Calculated properties

TASK run on Sr2As2O2S3 in C2/m (remark: doubtful) finished: hole mass (harmonic mean over directions) = 0.389 m_e
r2SCAN+rVV10 run on SnZnAg2S2Se2 in Fmm2 (remark: doubtful: the gap is so narrow that the bands may be inverted) finished: hole mass (harmonic mean over directions) = 0.141 m_e
DFT-r2SCAN run on B4N3P in Cm finished: hole mass (harmonic mean over directions) = 0.309 m_e
DFT-PBEsol run on BaSrCu4O4 in I-4m2 finished: hole mass (harmonic mean over directions) = 1.346 m_e, shear modulus (Hill average) = 24.77 GPa, Young's modulus (Hill average) = 67.32 GPa, highest zone-centre vibration of the computed cell = 598.2 cm⁻¹, energy of mixing from BaCu2O2 and SrCu2O2 in the I41/amd structure = 6.732 meV/atom, Poisson's ratio (Hill average) = 0.359
DFT-PBEsol run on NaCuAl2Se4 in I-4 (remark: doubtful) finished: hole mass (harmonic mean over directions) = 0.637 m_e
DFT-r2SCAN run on MoWO4 in R3m finished: hole mass (harmonic mean over directions) = 0.477 m_e
vdW-DF2 run on Al3NP2 in Imm2 finished: hole mass (harmonic mean over directions) = 0.555 m_e, shear modulus (Hill average) = 64.07 GPa, Young's modulus (Hill average) = 156.7 GPa, Poisson's ratio (Hill average) = 0.223, Vickers hardness (empirical estimate) = 9.675 GPa
r2SCAN+rVV10 run on SnGe3S3Te in Pm finished: hole mass (harmonic mean over directions) = 0.745 m_e, highest zone-centre vibration of the computed cell = 317.9 cm⁻¹
DFT-r2SCAN run on VAu3SSe3 in R3m finished: hole mass (harmonic mean over directions) = 0.451 m_e
DFT-r2SCAN run on Cs2TeO4 in I4/mmm finished: hole mass (harmonic mean over directions) = 1.737 m_e
mBJ run on KTlPb2Cl6 in R3 finished: hole mass (harmonic mean over directions) = 0.607 m_e
DFT-PBEsol run on Sn2HfGeO8 in Immm finished: hole mass (harmonic mean over directions) = 1.597 m_e, shear modulus (Hill average) = 92.95 GPa, Young's modulus (Hill average) = 241.6 GPa, Poisson's ratio (Hill average) = 0.300, longitudinal speed of sound in a polycrystal = 6.650 km/s
BEEF-vdW run on Al3B2As5 in Imm2 finished: hole mass (harmonic mean over directions) = 0.206 m_e
DFT-r2SCAN run on ZnCdSn2P2As2 in C2 finished: hole mass (harmonic mean over directions) = 0.114 m_e, highest zone-centre vibration of the computed cell = 328.2 cm⁻¹, energy of mixing from CdSnPAs and ZnSnPAs in the I212121 structure = 6.837 meV/atom
EV93 run on Ga3InSbAs3 in Amm2 finished: hole mass (harmonic mean over directions) = 0.081 m_e
optB86b-vdW run on ScSbSe3 in P21/m finished: hole mass (harmonic mean over directions) = 0.604 m_e
LDA (VWN) run on Li2CaSrP2 in P-3m1 finished: hole mass (harmonic mean over directions) = 0.245 m_e
r2SCAN+D3(BJ) run on Bi4P2S3 in P-3m1 (remark: doubtful) finished: hole mass (harmonic mean over directions) = 0.283 m_e
r2SCAN+D4+SOC run on GaSb4As5 in Cm (remark: doubtful) finished: hole mass (harmonic mean over directions) = 0.742 m_e
rSCAN run on PbCaAgLiBr6 in R3 finished: hole mass (harmonic mean over directions) = 3.422 m_e
DFT-PBEsol run on Cd5Mg2Te7 in R3m finished: hole mass (harmonic mean over directions) = 0.228 m_e, shear modulus (Hill average) = 13.32 GPa, Young's modulus (Hill average) = 35.95 GPa, elastic constant C11 = 61.63 GPa, elastic constant C12 = 31.12 GPa
DFT-r2SCAN run on Al2Ga2InSb5 in I-4m2 finished: hole mass (harmonic mean over directions) = 0.117 m_e
DFT-PBEsol run on Cs4Ca2TeS3 in Cm finished: hole mass (harmonic mean over directions) = 1.186 m_e, highest zone-centre vibration of the computed cell = 300.0 cm⁻¹, energy of mixing from Cs2CaTe2 and Cs2CaS2 in the Ibam structure = 4.811 meV/atom
LMBJ run on Sr3BAsO3 in P63/mmc (remark: doubtful) finished: hole mass (harmonic mean over directions) = 1.240 m_e
DFT-PBEsol run on Mg2GeS4 in I-42m (remark: doubtful) finished: hole mass (harmonic mean over directions) = 1.414 m_e
SCAN+rVV10 run on Al6GaP2As5 in R3m finished: hole mass (harmonic mean over directions) = 0.264 m_e
DFT-r2SCAN run on MgK2ZnH6 in Fm-3m finished: hole mass (harmonic mean over directions) = 0.504 m_e, highest zone-centre vibration of the computed cell = 1381 cm⁻¹
SCAN+rVV10 run on Ba2Li2PAs in P-6m2 finished: hole mass (harmonic mean over directions) = 0.333 m_e
MS0 run on ScHg2AgSe3S in Cm (remark: doubtful) finished: hole mass (harmonic mean over directions) = 0.653 m_e
DFT (LDA) run on LiCsTe in P-6m2 (remark: doubtful) finished: hole mass (harmonic mean over directions) = 0.843 m_e
DFT-PBEsol run on Al2Ga4PAs5 in Pmm2 finished: hole mass (harmonic mean over directions) = 0.172 m_e, shear modulus (Hill average) = 43.21 GPa, Young's modulus (Hill average) = 108.2 GPa, highest zone-centre vibration of the computed cell = 409.5 cm⁻¹, Poisson's ratio (Hill average) = 0.253, Vickers hardness (empirical estimate) = 6.525 GPa
DFT-r2SCAN run on CaLiN in P42/mmc finished: hole mass (harmonic mean over directions) = 0.673 m_e